- rock-salt MgSe (space group Fm-3m), Ti substituting for Mg, 1 in 16: HSE06 hybrid DFT (remark: doubtful: the run may have ended in a false, metastable or unconverged electronic or spin state) calculated widest band gap in the vicinity of the Fermi level 1.208 eV, calculated E_gap (HOMO-LUMO) 0.834 eV [experimental value: undoped MgSe (zinc blende, F-43m): band gap = 4.05 eV (300 K)]
- PtPdCuSn (space group I-4m2), Au substituting for Pt (Au(Pt)), substituted fraction x = 1/8: r2SCAN meta-GGA DOS within ~0.4 eV of EF 0.389 states/eV per atom
- CaY2As2 (space group P4/mbm): PET-OMAD-S (machine-learned potential) bulk modulus K 70 GPa
- MgY2CoO6(11-20) surface (space group R-3), 10.8-Å-thick slab: r2SCAN+rVV10 IP 6.04 eV
- MgCdCu3Si (space group P63mc): r2SCAN meta-GGA cell volume per atom 14.2 Å^3/atom
- Rb2NaLiCu2As2 (space group Pm): DFT (PBEsol) shear modulus (VRH average) 10.50 GPa, modulus of elasticity (Hill average) 26.99 GPa, highest Γ-point phonon frequency of the simulation cell 300.1 cm⁻¹, excess enthalpy over a mechanical mixture of P21/m RbNaCuAs and P21/m RbLiCuAs 14.57 meV atom⁻¹, ν_VRH 0.285, longitudinal sound speed in the polycrystalline material 3.042 km s⁻¹
- RuCuGa2 (space group P4/mmm): TM (remark: doubtful: it includes the strain energy of another functional's geometry) formation energy -0.30 eV atom⁻¹
- HfSnS3Se(110) surface (space group Imm2), 15.6-Å-thick slab: HSE06 hybrid DFT conduction band minimum below the vacuum level 5.20 eV
- Fe4CoPdNi2(100) surface (space group I4mm), 7.2-Å-thick slab: r2SCAN meta-GGA magnetic moment per atom 1.95 μB/atom
- H4MnO2Cl2 (space group C2/m), neutral H vacancy (V(H)), 36-atom cell, chemical potentials of the pure elements: DFT-LDA (remark: not the ground state; doubtful: it includes the strain energy of another functional's geometry) formation energy 1.67 eV
- vanadium dioxide(R): PBEsol+DMFT largest long-lived d-shell local moment in the paramagnetic state 0.656 μ_B, max. instantaneous d moment 1.573 μ_B, effective mass enhancement 2.038
- Na4LiI5 (space group R-3m), neutral I vacancy (V(I)) (site 3 of 3), 30 atoms/cell: DFT (PBEsol) (remark: doubtful: the moment doesn't fit the electron count, so bands are partly filled on this k-mesh) total magnetic moment per cell 0.876 μ_B, maximum local spin moment 0.039 μ_B
- Ti2Sn3Se10 (space group P-1), Te substituting for Se (Te(Se)) (site 2 of 5), substituted fraction x = 1/20: HSE06+D3(BJ) (remark: doubtful: it includes the strain energy of another functional's geometry) substitutional energy 0.55 eV
- Hf2Mn3Ge (space group R-3m), neutral Hf vacancy (V(Hf)), 24 atoms/cell: HSE06 hybrid DFT DOS within ~0.4 eV of EF 0.558 states/eV per atom, electron spin polarization in an energy window around EF -35.60 %, total magnetic moment per cell 32.75 μ_B, maximum local spin moment 3.418 μ_B
- Y5Pd4In (space group P4/mmm): PBEsol+DMFT largest long-lived d-shell local moment in the paramagnetic state 0.015 μ_B, max. instantaneous d moment 0.760 μ_B, effective mass enhancement 1.006
- CoNiPt2 (space group P-1): SevenNet-l3i5 (machine-learned potential) formation energy -0.07 eV atom⁻¹
- 15R-SiC (space group R3m): HISS calculated widest band gap in the vicinity of the Fermi level 3.409 eV, calculated E_gap (HOMO-LUMO) 3.409 eV [experimental value: band gap = 3.0 eV (15R, indirect)]
- Cs3MnI5 (space group I4/mcm): HSE06 hybrid DFT calculated widest band gap in the vicinity of the Fermi level 4.357 eV, calculated E_gap (HOMO-LUMO) 4.357 eV, maximum local spin moment 4.612 μ_B
- Mo3IrPt2(100) surface (space group P2/m), 9.7-Å-thick slab: HSE06 hybrid DFT calculated band gap 0.00 eV
- fergusonite LaNbO4 (space group C2/c), S substituting for O (site 2 of 2), 1 in 16: HSE06 hybrid DFT (remark: doubtful: it includes the strain energy of another functional's geometry) substitutional energy 3.52 eV
- Pb4AsI5 (space group C2/m): TASK calculated direct band gap 1.746 eV
- IrB3 (space group P-6m2), (11-20) surface, 4.4 Å film: SG4 DOS within ~0.2 eV of EF 0.451 states/eV per atom
- MgRhNiIn(110) surface (space group F-43m), 6.6-Å-thick slab: PET-OMat-S (machine-learned potential) γ_surf 1.20 J m-2
- KCdSbCl6 (space group P312): r2SCAN+SOC (remark: doubtful) mh* (harmonic average over directions) 5.535 m0
- Ag5F3Br2 (space group C2/m), (100) surface, 20.6 Å film: DFT-LDA vacuum work function 5.89 eV
- Zr3IrGa5(10-10) surface (space group P-62m), 5.7-Å-thick slab: HSE06 hybrid DFT DOS within ~0.2 eV of EF 0.442 states/eV per atom
- Y2SnC (space group P63/mmc): PET-OMat-S (machine-learned potential) bulk modulus K 73 GPa
- Ni2SnSb (space group P-6m2): r2SCAN meta-GGA unit cell dimension a 3.939 Å, lattice constant c 5.058 Å
- NbCu2 (space group P6/mmm), Mo substituting for Nb (Mo(Nb)), substituted fraction x = 1/12: DFT (PBEsol) (remark: doubtful) substitutional energy 0.88 eV
- Mn4GaC2As (space group P-6m2), (11-20) surface, 7.3 Å film: DFT-LDA DOS within ~0.2 eV of EF 0.743 states/eV per atom, electron spin polarization in an energy window around EF -34.83 %, maximum local spin moment 2.367 μ_B
- KLaSSe(11-20) surface (space group R3m), 8.6-Å-thick slab: r2SCAN meta-GGA IP 4.62 eV
- Y4BiTe3(100) surface (space group I4/mmm), 6.1-Å-thick slab: r2SCAN meta-GGA (remark: doubtful) DOS within ~0.2 eV of EF 0.542 states/eV per atom